DFT results

Within r2SCAN, Mg4Cd2Y3Ag3 (Imm2) is found to have a mean distance from Cd to its 8 nearest neighbours of 3.045 Å.